Computed values

Compound  Space group  Method  Remark  Mean distance to the nearest neighbour [Å]
CoCd2TeO6  Fm-3m  GGA-PBE  doubtful  2.125